Compound & Symmetry & Theory & Remark & Result \\
\hline
C6H6ClCuNO3 & P-1 & r²SCAN+rVV10 shifted to the HSE06 gap & - & refractive index at 589 nm (at 16° from a) 1.61; refractive index at 589 nm (at 58° from b) 1.87; refractive index at 589 nm (at 29° from c) 1.90 \\
silver indium molybdate & P$\bar{3}$m1 & r²SCAN shifted to the HSE06 gap & - & onset of direct absorption at 1 per μm 4.78 eV; computed onset above band gap 0.08 eV; onset of direct absorption at 10 per μm 4.92 eV; direct absorption at 589 nm 0.00 per μm; efficiency of an ideal solar cell 0.5 μm thick by direct absorption 0.0 % \\
CaZn$_{3}$Ge$_{2}$ & C2/m & r²SCAN & - & permittivity at 633 nm (ε1) 11; permittivity at 633 nm (ε2) 29 \\
La$_{5}$Ag$_{4}$Al & P4/mmm & r²SCAN & metallic, and in good metals electrons carry most of the heat & bulk over shear modulus 2.67; longitudinal sound speed 3.42 km/s; transverse sound speed 1.71 km/s; mean sound speed 1.92 km/s; Debye temperature 189 K; minimum lattice thermal conductivity 0.42 W/(m K) \\